Computed values

formula, system, theory, remark, result
product complex of the gas-phase abstraction Ti(N(CH3)2)2Cl2 + OH → Ti(CH3NCH2)(N(CH3)2)Cl2 + H2O, 2S+1 = 2, PBE0-D3(BJ)//ωB97X-D3(BJ), not checked against measurements, relative enthalpy at 298 K (vs. separated reactants) -226.8 kJ/mol
one Bi atom on free-standing monolayer 1H-MoTe2 with O in place of one Te of the upper face, -, RPBE on r²SCAN+rVV10 geometries, not checked against measurements; assumes that the spin changes freely, "crossing barrier from the upper face to the lower face, with the landed adatom as initial state 3.18 eV; crossing barrier from the lower face to the upper face, with the landed adatom as initial state 3.19 eV"